1. BaFeTeO6 (C2): r²SCAN Fe spin moment magnitude (with SOC) 3.12 Bohr magnetons